Computed values

Compound; Case; Method; Remark; Initial-state part of the Br 3d5/2 shift (relative to Br bonded to Sb in gaseous SbBr3) [eV]
(101) surface of α-cristobalite SiO2 with a single-silanol density of 4.9 nm⁻²; "Br atom (in Br2Sb; bonded to Sb; one of 2 alike) of the adsorbed product of the step O-H* + SbBr3 → O-SbBr2* + HBr, adsorption density 0.61 nm⁻²"; r²SCAN ΔSCF on r²SCAN+rVV10 geometries; "not checked against measurements; the product may have lower forms"; -0.40